Calculated properties

| formula | space group | theory | remark | energy of formation [eV/atom] |
|---|---|---|---|---|
| Ca5OS4 | I4/mmm, #139 | MACE-MPA-0 (machine-learned potential) | - | -2.24 |
| InCu3O2 | R-3m | PBEsol | - | -0.40 |
| LaYO3 | P3m1 | SevenNet-l3i5 (machine-learned potential) | - | -3.44 |
| TaWMo2S8 | Pmm2 | PBE+D3(BJ) | - | -1.02 |
| LuAgSn | P-62m, #189 | PET-OMAD-S (machine-learned potential) | - | -0.54 |
| CuAu-ordered Ga0.5Al0.5N | P-4m2, #115 | SevenNet-l3i5 (machine-learned potential) | - | -0.98 |
| IrPt2NiSi4 | Pm, #6 | SevenNet-0 (machine-learned potential) | - | -0.66 |
| Zr2Ge2TeO | P4mm, #99 | PBEsol | doubtful: it includes the strain energy of another functional's geometry | -1.06 |